DFT results

TiSn2S6 in #162 by rev-vdW-DF2 => density of states within about 0.2 eV of the Fermi energy 0.168 states/eV per atom
ScMoO2(11-20) surface in #166, 4.5 Å thin film by HSE (remark: doubtful: a missing or small moment may come from starting with too little spin, or none) => density of states within about 0.2 eV of the Fermi energy 0.333 states/eV per atom
Ce2In in #194 by r²SCAN => density of states within about 0.2 eV of the Fermi energy 1.496 states/eV per atom, spin polarization around the Fermi energy 70.88 %, maximum atom-resolved spin moment 1.298 μB
YFe4Ge2, slab cut parallel to the (100) plane, around 7 angstroms thick, outermost germanium swapped out for lead by HSE => density of states within about 0.2 eV of the Fermi energy 0.425 states/eV per atom, spin polarization around the Fermi energy -8.12 %, maximum atom-resolved spin moment 3.043 μB
CaYPt4In2(11-20) surface in #187, 11.3 Å thin film by r²SCAN (remark: doubtful) => density of states within about 0.2 eV of the Fermi energy 0.370 states/eV per atom
MgScAu2 in Fm-3m by GGA-PBEsol => density of states within about 0.2 eV of the Fermi energy 0.508 states/eV per atom, average Fermi velocity 7.297 10⁵ m/s
SrGe, slab cut parallel to the (001) plane, around 10 angstroms thick, outermost strontium swapped out for barium by SCAN+rVV10 => density of states within about 0.2 eV of the Fermi energy 0.535 states/eV per atom
TbNi2Si2 in #139 by HSE => density of states within about 0.2 eV of the Fermi energy 0.974 states/eV per atom, spin polarization around the Fermi energy -61.60 %, maximum atom-resolved spin moment 6.236 μB
BaSrPdGa in #160 by HSE => density of states within about 0.2 eV of the Fermi energy 0.786 states/eV per atom, average Fermi velocity 4.411 10⁵ m/s
NbWMo3(100) surface in #107, 9.5 Å thin film by HSE => density of states within about 0.2 eV of the Fermi energy 0.663 states/eV per atom
AuCuSi in F-43m, (110) surface, 10.1 Å film by r²SCAN (remark: doubtful) => density of states within about 0.2 eV of the Fermi energy 0.383 states/eV per atom
Ir2Al8Ge in C2/m, (010) surface, 7.1 Å film by HSE => density of states within about 0.2 eV of the Fermi energy 0.314 states/eV per atom
ZrNb2C2, slab cut parallel to the (100) plane, thickness t ≈ 10 Å (ordered-cell indices), Si substitution at the outermost C sites by HISS => density of states within about 0.2 eV of the Fermi energy 0.330 states/eV per atom
WMn2Si in #225 by vdW-DF2 (remark: doubtful) => density of states within about 0.2 eV of the Fermi energy 0.388 states/eV per atom
W2P3 in #12 by GGA-PBEsol => density of states within about 0.2 eV of the Fermi energy 0.329 states/eV per atom, Hill shear modulus 112.7 GPa, Young's modulus E in the Hill approximation 274.0 GPa, isotropic Poisson ratio (VRH) 0.215, speed of sound (longitudinal, polycrystalline) 5.543 km/s, polycrystalline transverse sound velocity 3.339 km/s
TiNb3C2N2 in I4/mmm, (100) surface, 6.6 Å film by HSE => density of states within about 0.2 eV of the Fermi energy 0.293 states/eV per atom
Hf4VC5 in #139 by r²SCAN => density of states within about 0.2 eV of the Fermi energy 0.273 states/eV per atom
TiAg4(100) surface in #87, 16.1 Å thin film by r2SCAN+SOC => density of states within about 0.2 eV of the Fermi energy 0.635 states/eV per atom
La3Y2 in R-3m, (10-11) surface, 9.3 Å film by GGA-PBEsol => density of states within about 0.2 eV of the Fermi energy 1.745 states/eV per atom
Co3Pd in #194 by PBEsol+SOC => density of states within about 0.2 eV of the Fermi energy 0.722 states/eV per atom, maximum atom-resolved spin moment 1.781 μB, maximum magnitude of the site-projected orbital moment 0.077 μB
ZrVSb, slab cut parallel to the (100) plane, thickness t ≈ 8 Å (ordered-cell indices), As substitution at the outermost Sb sites by GGA-PBEsol => density of states within about 0.2 eV of the Fermi energy 0.728 states/eV per atom, spin polarization around the Fermi energy 9.89 %, maximum atom-resolved spin moment 0.427 μB
Mg5Ag4Cu in P4/mmm, (101) surface, 12.6 Å film by HSE (remark: doubtful) => density of states within about 0.2 eV of the Fermi energy 0.267 states/eV per atom
Sc2AsSb in #123 by optB86b-vdW => density of states within about 0.2 eV of the Fermi energy 0.143 states/eV per atom
TaPd8 in #139 by GGA-PBEsol => density of states within about 0.2 eV of the Fermi energy 0.788 states/eV per atom, Hill shear modulus 76.28 GPa, Young's modulus E in the Hill approximation 204.7 GPa, elastic tensor component C11 343.9 GPa, elastic tensor component C12 119.8 GPa, elastic tensor component C13 185.1 GPa